monoclinic Ni₃Ga₄(110) (space group C2/m) (film thickness 10.9 Å) was studied in vdW-DF-C09, where its surface energy equals 1.62 J/m². Within r2SCAN, zinc-blende cadmium monoxide(110) (film thickness 10.8 Å) is found to have an ionization potential of 5.92 eV. Within LDA, the (10-10) surface of VMoN2 (space group P-3m1) (7.3 Å film) is found to have a workfunction of 4.81 eV. monoclinic Hf₄Ti₂C₃N₃ (space group C2/m) was studied in r2SCAN, where its D(E) averaged from about 0.4 eV below to about 0.4 eV above EF equals 0.250 states/eV per atom. Within PBEsol, tetragonal LaNi₂Ge₂ (space group I4/mmm) is found to have a cell length a of 4.157 Å, a cell length c of 9.789 Å, a density of 7.882 g/cm3, a nearest-neighbor distance averaged over all atoms of 2.534 Å and a closest atom–atom distance of 2.365 Å. Measurements on it find a = 4.187, c = 9.918 Å (CeAl2Ga2 type). Within PBEsol, orthorhombic TiGeO₄(010) (space group Cmmm) (film thickness 16.3 Å) is found to have a computed direct band gap of 0.884 eV. orthorhombic MgCuAl₂(010) (space group Cmcm) (film thickness 13.8 Å) was studied in r2SCAN, where its workfunction equals 3.67 eV. Within HSE06, the (111) surface of diamond cubic Si (space group Fd-3m) (12.6 Å film, hydrogen-capped) is found to have an ionization potential of 5.17 eV.